Simulation summary

compound  symmetry  case  theory  remark  result  experimental value
chalcopyrite ZnGeP2  I-42d  (110) surface, 5.8 Å film  DFT (PBE)  -  E_vac − E_CBM 5.1 eV  ZnGeP2 (I-42d): electron affinity = 3.58 eV
CoRh  -  (001)-oriented film, thickness ≈ 8 Å, indexed as {10-11} in the underlying hexagonal cell, Ru substituted for the outermost Co  DFT (PBEsol)  -  density of states N(E) averaged over approximately EF ± 0.2 eV 1.534 states/eV per atom; spin polarization P close to the Fermi level -0.02 %; largest local spin magnetic moment μ_spin 1.383 μ_B  -
alpha-silicon nitride  P31c  -  revPBE  doubtful: it includes the strain energy of another functional's geometry  heat of formation -1.1 eV/atom  formation enthalpy = -850.9 kJ/mol, or -1.26 eV/atom (α)
HfWO5  Pmma  Ta substituting for W, 1 in 4  SCAN  -  computed largest Eg near the Fermi energy 1.033 eV; computed HOMO-LUMO gap 0.000 eV  -